Q: What does ωB97M-V//r2SCAN+rVV10 give for the reaction Ru(tmm)(CO)3 → Ru(tmm)(CO)2* + CO (Ru(tmm)(CO)3 = tricarbonyl(trimethylenemethane)ruthenium) at a full inhibitor layer of (dimethylamino)trimethylsilane (bound by SiMe3(NMe2) + H* → SiC3H9* + C2H7N; 0.7 per nm²) on methylated a-SiO₂ (SiOCH model) with 2.8 Si-CH₃ and 1.4 OH per nm² (slab cell with a surface area of 1.45 nm²) (remark: not checked against measurements; one patch of a glass that a learned potential made; the slab may have a lower form)?
A: The TS energy relative to separated reactants is 1.06 eV, the activation barrier from the adsorbed state is 1.63 eV, the shift of the transition-state energy by the inhibitor, inhibited less uninhibited surface, each at its best site is -0.06 eV, the reaction energy before product desorption, relative to the separated reactants is 0.74 eV and the reaction energy to the fully separated products, referenced to the separated reactants is 0.98 eV.